DFT results

Compound & Symmetry & System & Functional & Remark & Result \\
\hline
Zr$_{3}$RhNi$_{2}$Ga$_{3}$ & P$\bar{6}$2m, #189 & - & r2SCAN meta-GGA & - & density of states within about 0.2 eV of the Fermi level 0.508 states/eV per atom \\
In6P2As3Sb & C2 & Se substituting for P (site 1 of 2), 1 in 6 & PBEsol+D3(BJ) & doubtful: it includes the strain energy of another functional's geometry & substitution energy -0.2 eV \\